tetragonal Ag₄Sr (I4/mmm)
functional: GGA-PBEsol
cell volume per atom: 22.3 Å³ per atom

trigonal Ba₃O₉PbSn₂ (P3̄m1)
functional: GGA-PBEsol
cell volume per atom: 14.6 Å³ per atom

Hf5Bi4 (I4/m), +1.6% biaxial strain in the (001) plane
functional: GGA-PBEsol
cell volume per atom: 25.5 Å³ per atom

monoclinic S₈SnV₂W (P2/m)
functional: HSE06+D3(BJ)
remark: doubtful: the cell isn't fully relaxed
cell volume per atom: 18.4 Å³ per atom